Simulation summary

## N5OY8 [Cmmm]
MACE-MPA-0 (machine-learned potential) results
shear modulus (Hill average): 84.55 GPa
Young's modulus (Hill average): 204.3 GPa
highest zone-centre vibration of the computed cell: 477.3 cm⁻¹
energy of mixing from Y4N3 and Y4O3 in the I4/mmm structure: -15.83 meV/atom
Poisson's ratio (Hill average): 0.208
longitudinal speed of sound in a polycrystal: 6.410 km/s

## Mn5MoV4 [P4/mmm]
PET-OMat-S (machine-learned potential) results
lowest optical phonon at the zone centre (negative if imaginary): 75.37 cm⁻¹

## Cu2O4SnZn [C2/m], neutral Zn-on-Sn antisite defect (Zn_Sn), 32-site supercell, all Δμ = 0 relative to the elemental phases
OFR2 results
remark: doubtful: it includes the strain energy of another functional's geometry
formation energy: 1.77 eV

## CeCoSb2 [P4/nmm], (100) surface, 8.6 Å film
DFT (LDA) results
work function: 4.08 eV

## Ca2Sr5(001) surface [C2/c], d_slab = 5.3 Å
DFT-PBEsol results
work function: 2.51 eV

## cobalt phosphoselenide (CoPSe) [P2_13], (001) surface, d_slab = 5.5 Å
r2SCAN+rVV10 results
surface energy: 0.78 J/m2

## Al3Hf12Mg [P4/mmm], neutral Mg-on-Al antisite defect (Mg_Al) (site 1 of 2), 32-site supercell, all Δμ = 0 relative to the elemental phases
DFT-r2SCAN results
formation energy: 1.29 eV

## CrIn2S6Sc [R3], neutral Cr-on-Sc antisite defect (Cr_Sc), periodic cell with 40 atoms
DFT-PBEsol results
calculated widest gap near the Fermi level: 0.707 eV
calculated gap between filled and empty levels: 0.707 eV

## Cd2OTe [I-42d], (110) surface, 8.2 Å film
r2SCAN+rVV10 results
electron affinity: 4.51 eV

## ZrTi2N3 [P-3m1], O substituting for N (site 2 of 4), 1 in 24
DFT-HSE06 results
substitution energy: -1.63 eV

## BaCaPb(101) surface [P4/nmm], d_slab = 17.8 Å
DFT-PBEsol results
electron affinity: 3.73 eV

## Fe2Pd6Au [Fmmm], neutral Pd-on-Fe antisite, 27-atom cell
DFT-r2SCAN results
density of states within about 0.4 eV of the Fermi level: 0.681 states/eV per atom
spin polarisation near the Fermi level: -47.91 %
largest spin moment on one atom: 3.559 μB